Simulation summary

LAK on r2SCAN geometries predicts that an In atom (bonded to 5 O; 2.50 Å from the defect) at interstitial H (charge +1; as a hydroxyl; nearest metals In at 2.5 Å, Ga at 2.5 Å, Zn at 2.5 Å, In at 2.5 Å and In at 3.0 Å) in amorphous form of InGaZnO4 (remark: such values missed their lab check, which had only other elements; a learned potential made the glass; the sign means little, as η is near 1) has a C_Q (e²qQ/h) of ¹¹⁵In of -306 MHz.